Simulation summary

| Compound | Space group | Case | Theory | Remark | Al 2p core-level binding energy shift from the defect-free crystal [eV] |
|---|---|---|---|---|---|
| wurtzite AlN | P63mc | Ga on Al's site next to interstitial N, charge +3, atom: Al with 5 N at 1.84 to 2.30 Å and 3 Al at 2.59 to 2.60 Å, 2.3 Å from the defect | PBEsol ΔSCF on r2SCAN geometries | such values missed their lab check, which had only other elements | 1.66 |